DFT results

We ran r²SCAN with spin–orbit coupling on holes in CaZnSi3O8 (space group P-1) (remark: The holes are so heavy that they may hop rather than move in bands, which the calculation assumes) and found that its (S²σ/τ)_max at room temperature is 7.2 ×10¹⁰ W/(m K² s), its (S²σ/τ)_max at T = 600 K is 7.8 ×10¹⁰ W/(m K² s) and its (S²σ/τ)_max at T = 900 K is 7.0 ×10¹⁰ W/(m K² s).
We ran r2SCAN on Mg2GaO2(BO3) (space group Pbam) and found that its highest infrared-active longitudinal optical mode frequency is 1403 1/cm.